First-principles data

formula  case  functional  remark  result
Co(0001) (clean surface)  ordered monolayer of the amine C18H39N (R-NH2 → RNH2*, R = octadecyl), 5.44 molecules/nm², 2 per cell  rev-vdW-DF2  -  number of tail bonds in the gauche conformation 0 per cell; average number of bonds to the surface 1 per molecule; average adsorbate–substrate bond length d(N–Co) 2.15 angstrom
Cu(100) (clean surface)  ordered monolayer of the sulfonic acid C12H26O3S (R-SO3H → RSO3* + ½ H2, R = dodecyl), 4.51 molecules/nm², 2 per cell  rev-vdW-DF2  -  number of tail bonds in the gauche conformation 0 per cell; average number of bonds to the surface 3 per molecule; average adsorbate–substrate bond length d(O–Cu) 2.11 angstrom
Mo(110) (clean surface)  ordered monolayer of the thiol C18H38S (R-SH → RS* + ½ H2, R = octadecyl), 3.58 molecules/nm², 1 per cell  rev-vdW-DF2  -  number of tail bonds in the gauche conformation 0 per cell; average number of bonds to the surface 3 per molecule; average adsorbate–substrate bond length d(S–Mo) 2.47 angstrom
pristine m-WO3(001)  ordered monolayer of the carboxylic acid C12H24O2 (R-COOH → RCOO* + H*, R = undecyl, H* on a surface anion), 1.84 molecules/nm², 1 per cell  rev-vdW-DF2  protons moved, so the layer isn't quite the equation's product  number of tail bonds in the gauche conformation 0 per cell; average number of bonds to the surface 1 per molecule; bond length between the molecule's anchoring O atom and the substrate W 2.17 angstrom
pristine m-HfO2(001)  ordered monolayer of the sulfonic acid C18H38O3S (R-SO3H → RSO3* + H*, R = octadecyl, H* on a surface anion), 3.79 molecules/nm², 1 per cell  rev-vdW-DF2  -  number of tail bonds in the gauche conformation 0 per cell; average number of bonds to the surface 3 per molecule; average adsorbate–substrate bond length d(O–Hf) 2.36 angstrom
pristine m-ZrO2(-111)  ordered monolayer of the carboxylic acid C19H38O2 (R-COOH → RCOO* + H*, R = octadecyl, H* on a surface anion), 4.51 molecules/nm², 2 per cell  rev-vdW-DF2  -  number of tail bonds in the gauche conformation 0 per cell; average number of bonds to the surface 1.5 per molecule; average adsorbate–substrate bond length d(O–Zr) 2.22 angstrom
pristine α-Al2O3(0001)  ordered monolayer of the sulfonic acid C8H18O3S (R-SO3H → RSO3* + H*, R = octyl, H* on a surface anion), 2.56 molecules/nm², 1 per cell  rev-vdW-DF2  -  number of tail bonds in the gauche conformation 0 per cell; average number of bonds to the surface 2 per molecule; average adsorbate–substrate bond length d(O–Al) 1.88 angstrom
bare wurtzite ZnO(10-10)  ordered monolayer of the thiol C10H5F17S (R-SH → RS* + H*, R = 1H,1H,2H,2H-perfluorodecyl, H* on a surface anion), 2.98 molecules/nm², 1 per cell  rev-vdW-DF2  -  number of tail bonds in the gauche conformation 0 per cell; average number of bonds to the surface 2 per molecule; average adsorbate–substrate bond length d(S–Zn) 2.40 angstrom
W(110) (clean surface)  ordered monolayer of the sulfonic acid C10H5F17O3S (R-SO3H → RSO3* + ½ H2, R = 1H,1H,2H,2H-perfluorodecyl), 3.54 molecules/nm², 1 per cell  rev-vdW-DF2  -  number of tail bonds in the gauche conformation 0 per cell; average number of bonds to the surface 3 per molecule; average adsorbate–substrate bond length d(O–W) 2.26 angstrom
α-quartz SiO2(0001) with 9.7 geminal silanols per nm²  ordered monolayer of the aminosilane C8H21NSi (O-H* + R-SiMe2(NMe2) → O-SiMe2R* + HNMe2, R = butyl), 3.25 molecules per nm², 2 per cell  rev-vdW-DF2  -  number of tail bonds in the gauche conformation 0 per cell; average number of bonds to the surface 1 per molecule; average adsorbate–substrate bond length d(Si–O) 1.69 angstrom